Simulation summary

LAK on r2SCAN geometries predicts that an O atom (neighbours Ga at 1.83 Å (which has 4 O), Zn at 1.89 Å (3 O), Zn at 1.97 Å (4 O); 2.54 Å from the defect) at an O vacancy holding one H (charge -1; as H on metal; the missing O was bonded to 1 Ga and 2 Zn; nearest metals Ga at 1.8 Å, Zn at 2.0 Å, Zn at 2.7 Å, Ga at 3.0 Å and Ga at 3.3 Å) in amorphous InGaZnO4 quenched at 3 K/ps (remark: such values missed their lab check; a learned potential made the glass; metals trap two of the electrons, and in HSE06 such forms are almost never as stable as charge +1; includes a lasting rearrangement of the glass) has a C_Q(¹⁷O) of 4.78 MHz and a η (EFG) of 0.61.